When Sn on the Ta site in orthorhombic Ta₂O₅ (tantala) in #65 (dopant: Sn, 8.33%) is calculated with r2SCAN meta-GGA, the lattice constant a is 3.849 Å, the lattice constant b is 13.06 Å, the lattice constant c is 3.866 Å, the mean distance from the doped site to its 6 nearest neighbours is 2.042 Å and the change in volume per atom is 0.735 %.
We ran r2SCAN meta-GGA on Ir on the Co site (next to 6 Co, 3 Cu and 3 Ni) in rhombohedral Co₄NiCu₂ in #160 (dopant: Ir, 6.25%) and found that its lattice constant a is 2.484 Å, its lattice constant c is 43.70 Å, its mean distance from the doped site to its 12 nearest neighbours is 2.527 Å and its change in volume per atom is 1.573 %.
We ran r2SCAN meta-GGA on LaHf2Ir2 in I4/mmm and found that its lattice constant a is 4.507 Å and its lattice constant c is 11.04 Å.
When trigonal Y₆RuIn₂ in #157 is calculated with r2SCAN meta-GGA, the lattice constant a is 8.556 Å and the lattice constant c is 3.954 Å.
We ran r2SCAN meta-GGA on Pt on the Ta site in trirutile Ta₂VO₆ (on 1 of 8 sublattice sites) (remark: not the ground state) and found that its lattice constant a is 4.735 Å, its lattice constant c is 9.135 Å, its mean distance from the doped site to its 6 nearest neighbours is 2.057 Å and its change in volume per atom is -1.294 %.
We ran r2SCAN meta-GGA on tetragonal Be₂GeSiP₄ in #82 and found that its lattice constant a is 5.150 Å, its lattice constant c is 10.29 Å, its density is 2.952 g/cm³, its mean distance to the nearest neighbour is 2.201 Å and its mean distance from P to its 4 nearest neighbours is 2.231 Å.
We ran r2SCAN meta-GGA on Re substituting for Zr in ZrV2O7 in Pa-3 (1 in 4) and found that its lattice constant a is 8.822 Å and its change in volume per atom is -3.073 %.
We ran HSE06+D3 on InAlS2Se in Cmc21 and found that its lattice constant a is 3.839 Å, its lattice constant b is 19.88 Å, its lattice constant c is 6.184 Å, its density is 4.010 g/cm³, its mean distance to the nearest neighbour is 2.331 Å and its mean spacing of the layers is 9.939 Å.
We ran DFT (PBEsol) on hexagonal UIr₃B₂ in #191 and found that its lattice constant a is 5.396 Å and its lattice constant c is 3.136 Å. Measurements on it find a = 5.369, c = 3.181 Å (CeCo3B2 type).
We ran r2SCAN meta-GGA on hexagonal ScAgGe in #187 and found that its lattice constant a is 4.341 Å, its lattice constant c is 6.893 Å, its density is 6.656 g/cm³, its mean distance to the nearest neighbour is 2.682 Å and its shortest distance between two atoms is 2.587 Å.
When Mo on the W site (site 1 of 3) in trigonal TaW₃Se₇Te in #156 (dopant: Mo, 16.7%) is calculated with r2SCAN+D3(BJ), the lattice constant a is 3.356 Å, the lattice constant c is 26.38 Å, the mean distance from the doped site to its 6 nearest neighbours is 2.536 Å and the change in volume per atom is -0.067 %.
When Mg on the Ag site in monoclinic Ag₂CdSnS₃Se in #8 (on 1 of 8 sublattice sites) is calculated with r2SCAN meta-GGA, the lattice constant a is 8.300 Å, the lattice constant b is 8.226 Å, the lattice constant c is 7.264 Å, the mean distance from the doped site to its 4 nearest neighbours is 2.500 Å and the change in volume per atom is 0.558 %.
When cubic WRu₂Al in #225 is calculated with r2SCAN meta-GGA, the lattice constant a is 6.089 Å.
When Ti on the Zr site in tetragonal MgZr₂As₂ in #127 (on 1 of 12 sublattice sites) is calculated with r2SCAN meta-GGA, the lattice constant a is 7.323 Å, the lattice constant c is 3.592 Å, the mean distance from the doped site to its 13 nearest neighbours is 3.071 Å and the change in volume per atom is -0.951 %.
We ran r2SCAN meta-GGA on monoclinic Pd₃AuTe₈ in #12 and found that its lattice constant a is 10.43 Å, its lattice constant b is 8.178 Å and its lattice constant c is 8.813 Å.
We ran DFT (PBEsol) on a (101̄0)-oriented film of CuIn (~11 Å thick) and found that its lattice constant a is 4.476 Å, its lattice constant b is 5.287 Å, its mean distance to the nearest neighbour is 2.594 Å and its height between the outermost atoms is 9.416 Å.
When Br on the Cl site in cubic CuH₃NCl in #199 (on 1 of 8 sublattice sites) is calculated with r2SCAN meta-GGA, the lattice constant a is 8.405 Å, the mean distance from the doped site to its nearest neighbour is 2.229 Å and the change in volume per atom is 1.563 %.
When Sb substituting for As (site 4 of 7) in In8PAs7 in Cm (1 in 21) is calculated with r2SCAN meta-GGA, the lattice constant a is 7.471 Å, the lattice constant b is 4.314 Å, the lattice constant c is 28.29 Å, the mean distance from the doped site to its 4 nearest neighbours is 2.779 Å and the change in volume per atom is 0.921 %.
We ran HSE06 hybrid DFT on Ga on the Cd site in orthorhombic Cs₂CdS₂ in #72 (on 1 of 6 sublattice sites) and found that its lattice constant a is 7.471 Å, its lattice constant b is 13.98 Å, its lattice constant c is 6.780 Å, its mean distance from the doped site to its 4 nearest neighbours is 2.552 Å and its change in volume per atom is -0.240 %.
When In5P3Sb2 in C2 is calculated with r2SCAN meta-GGA, the lattice constant a is 13.73 Å, the lattice constant b is 6.163 Å, the lattice constant c is 9.714 Å, the density is 5.185 g/cm³, the mean distance to the nearest neighbour is 2.618 Å and the β of the conventional cell is 134.8 °.
We ran rVV10 on As substituting for Se (next to 3 W) in W3ReSe4Te4 in Imm2 (25% As) and found that its lattice constant a is 3.481 Å, its lattice constant b is 27.16 Å, its lattice constant c is 6.021 Å, its mean distance from the doped site to its 3 nearest neighbours is 2.575 Å and its change in volume per atom is -1.604 %.
When Si substituting for Al in In2Al2P3As in Fmm2 (1 in 8) is calculated with r2SCAN meta-GGA, the lattice constant a is 8.038 Å, the lattice constant b is 8.172 Å, the lattice constant c is 11.44 Å, the mean distance from the doped site to its 4 nearest neighbours is 2.345 Å and the change in volume per atom is -0.354 %.
We ran r2SCAN meta-GGA on rhombohedral Fe₂Co₂Al in #166 and found that its lattice constant a is 4.004 Å, its lattice constant c is 12.52 Å, its density is 7.353 g/cm³, its mean distance to the nearest neighbour is 2.428 Å and its shortest distance between two atoms is 2.418 Å.
We ran r2SCAN meta-GGA on Mg on the Ca site (14-fold site) in trigonal Ca₉Sn₃O₂ in #164 (on 1 of 18 sublattice sites) and found that its lattice constant a is 6.874 Å, its lattice constant c is 8.413 Å, its mean distance from the doped site to its 2 nearest neighbours is 2.283 Å and its change in volume per atom is -1.452 %.